Calculated properties

Within r²SCAN+rVV10, Cu2ReBr6 (space group P-3) is found to have a B_0 of 20 GPa.
NiP (space group P6_3/mmc) was studied in r²SCAN, where its B_0 equals 179 GPa.
Within r²SCAN, Zn2BPN4 (space group Pc) is found to have a B_0 of 243 GPa.
Within r²SCAN, LaFe2Ge2 (space group I4/mmm) is found to have a B_0 of 98 GPa.
Within r²SCAN, SmEr3S6 (space group P2_1/m) is found to have a B_0 of 80 GPa.
Within r²SCAN+rVV10, BiCdO2Cl (space group P4mm) is found to have a B_0 of 61 GPa.
Within r²SCAN, LiVMoO6 (space group P-1) is found to have a B_0 of 69 GPa.
Y7Sb3Se6 (space group P-31m) was studied in r²SCAN+rVV10, where its B_0 equals 50 GPa.
ZnHfN2 (space group P3m1) was studied in r²SCAN+rVV10, where its B_0 equals 208 GPa.
Within r²SCAN+rVV10, Li4In6Se11 (space group C2) is found to have a B_0 of 34 GPa.
TiW4C5 (space group R-3m) was studied in r²SCAN, where its B_0 equals 374 GPa.
Within r²SCAN, Ta2WC3 (space group Immm) is found to have a B_0 of 352 GPa.
NaSc3Ga4Zr2N10 (space group R3m) was studied in r²SCAN, where its B_0 equals 169 GPa.
Within r²SCAN+D4, BiSbO2S (space group Pnma) is found to have a B_0 of 27 GPa.
Sr2Ca4Zn2As2Se5 (space group R-3m) was studied in r²SCAN+rVV10, where its B_0 equals 56 GPa.
Within r²SCAN, CsSc8ThGe2N6 (space group Pmmn) is found to have a B_0 of 57 GPa.
BiAlSn2O8 (space group Immm) was studied in r²SCAN, where its B_0 equals 193 GPa.
Lu7RhGe4O20 (space group P1) was studied in r²SCAN, where its B_0 equals 106 GPa.
Within r²SCAN, Sc2Ti6TaN9 (space group P-31m) is found to have a B_0 of 281 GPa.
Within r²SCAN+U+rVV10, MnMoO4 (space group R-3) is found to have a B_0 of 46 GPa.
Within r²SCAN, ThCoGe2 (space group Immm) is found to have a B_0 of 129 GPa.
Within r²SCAN, Fe5CoAl6 (space group P2/m) is found to have a B_0 of 118 GPa.
HfSiSe (space group I4/mmm) was studied in r²SCAN+rVV10, where its B_0 equals 63 GPa.
Within r²SCAN+rVV10, HgAl2Te4 (space group I-4) is found to have a B_0 of 34 GPa.